Computed values

crystal  case  method  remark  initial-state Zn 1s binding-energy shift (relative to its element's mean in the defect-free film) [eV]  initial-state Zn 1s binding-energy shift (relative to the same atom without the defect) [eV]
InGaZnO$_4$ quenched into the amorphous state at 270 K ps⁻¹  Zn atom (neighbours O at 1.88, 1.88 and 2.00 Å; nearest metal Ga at 3.11 Å; 2.64 Å from the defect) at interstitial H (charge +1; as a hydroxyl; nearest metals Zn at 2.6 Å, In at 2.6 Å, In at 2.7 Å, Ga at 3.4 Å and Ga at 3.4 Å)  DFT (r2SCAN)  not checked against measurements; a learned potential made the glass; without the cell's charged background, about 0.2 eV higher per unit of positive charge; with the core hole its sign may differ  0.51  0.85
amorphous In-Ga-Zn oxide (In:Ga:Zn = 1:3:6)  Zn atom (bonded to 4 O; 3.84 Å from the defect) at an O vacancy holding two H (charge 0; as two H on metals; the missing O was bonded to 1 Ga and 3 Zn; nearest metals Ga at 1.9 Å, Zn at 2.0 Å, Zn at 2.0 Å, Zn at 2.3 Å and Ga at 3.4 Å)  DFT (r2SCAN)  not checked against measurements; a learned potential made the glass; with the core hole its sign may differ  -0.35  -0.15